First-principles data

DFT-PBEsol predicts that Co2ReGa in #225 has a mean atomic volume of 12.2 Å³/atom.